Computed values

(110)-oriented tetragonal CoAu surface in P4/mmm, 9.8 Å slab by PET-OMat-S (machine-learned potential) => surface formation energy 1.34 J/m²
(0001)-oriented MgGeO3 ilmenite surface, 18.6 Å slab by DFT-PBE => surface formation energy 0.89 J/m²
Al2PAs in P3m1, (11-20) surface, 4.0 Å film by DFT-PBE => surface formation energy 0.60 J/m²
AlBN2 in P3m1, (11-20) surface, 5.7 Å film by WC (remark: doubtful: it includes the strain energy of another functional's geometry) => surface formation energy 0.99 J/m²
InGaSb2 in Cm, (010) surface, 5.8 Å film by DFT-PBE => surface formation energy 0.16 J/m²
(110)-oriented chalcopyrite CdGeP2 surface in I-42d, 10.1 Å slab by DFT-PBEsol => surface formation energy 0.73 J/m²
layered LiCoO2 in R-3m, (11-20) surface, 8.5 Å film by DFT-r2SCAN (remark: doubtful: it includes the strain energy of another functional's geometry) => surface formation energy 2.58 J/m²
(001)-oriented m-ZrO2 surface, 5.3 Å slab by SevenNet-0 (machine-learned potential) (remark: doubtful: the cells may differ in a second way, such as a distortion that only some of them made, so their differences needn't come from the stated change) => surface formation energy 1.03 J/m²; vs measured: ZrO2 (monoclinic, P21/c): mean surface energy = 1.9 J/m² (surface enthalpy, derived from calorimetric data)
(010)-oriented monoclinic PtPdTe4 surface in P21/c, 9.9 Å slab by DFT-PBEsol => surface formation energy 0.42 J/m²
(100)-oriented tetragonal Mn2Sb surface in P4/nmm, 5.8 Å slab by DFT-PBEsol (remark: not the ground state) => surface formation energy 1.53 J/m²
(10-10)-oriented wurtzite LiBr surface, 7.2 Å slab by DFT-PBE (remark: doubtful: it includes the strain energy of another functional's geometry) => surface formation energy 0.16 J/m²
rock-salt LaP in Fm-3m, (001) surface, 12.0 Å film by MACE-MPA-0 (machine-learned potential) => surface formation energy 0.62 J/m²
(10-10)-oriented hexagonal Ti surface in P6/mmm, 9.0 Å slab by DFT-PBE => surface formation energy 2.09 J/m²; vs measured: Ti (phase not stated): mean surface energy = 1.69 J/m² (at the melting point)
(001)-oriented orthorhombic MoGe2 surface in Pnma, 8.5 Å slab by PET-MAD-S 1.6 (machine-learned potential) => surface formation energy 2.52 J/m²
(010)-oriented monoclinic Hf2CuAl3 surface in Cm, 8.6 Å slab by MACE-MPA-0 (machine-learned potential) => surface formation energy 1.63 J/m²
(001)-oriented rock-salt SnTe surface in Fm-3m, 12.6 Å slab by PET-OMat-S (machine-learned potential) => surface formation energy 0.11 J/m²
(001)-oriented orthorhombic SrF2 surface, 11.1 Å slab by DFT (LDA) => surface formation energy 0.87 J/m²; vs measured: SrF2 (fluorite, Fm-3m): surface energy = 0.26 J/m² (controlled cleavage)
(10-10)-oriented hexagonal NbSiC2 surface in P63mc, 8.3 Å slab by SevenNet-l3i5 (machine-learned potential) => surface formation energy 1.54 J/m²
(010)-oriented monoclinic Sb2SeTe2 surface in Pm, 10.5 Å slab by rSCAN (remark: doubtful: it includes the strain energy of another functional's geometry) => surface formation energy 0.34 J/m²
(110)-oriented tetragonal WGeSi surface in I4mm, 9.3 Å slab by DFT-PBE => surface formation energy 1.93 J/m²
(0001)-oriented hcp Co surface in P63/mmc, 14.1 Å slab by DFT-PBE => surface formation energy 2.14 J/m²; vs measured: Co (β (HCP), P63/mmc): mean surface energy = 2.1 J/m²
(001)-oriented orthorhombic Ta2NbSi6 surface in C222, 6.6 Å slab by rev-vdW-DF2 (remark: doubtful: it includes the strain energy of another functional's geometry) => surface formation energy 2.65 J/m²
(11-20)-oriented rhombohedral LiCrSSe surface in R3m, 3.6 Å slab by DFT-PBE => surface formation energy 0.49 J/m²
(11-20)-oriented rhombohedral Cd5S4Se surface in R3m, 6.3 Å slab by DFT-PBE => surface formation energy 0.35 J/m²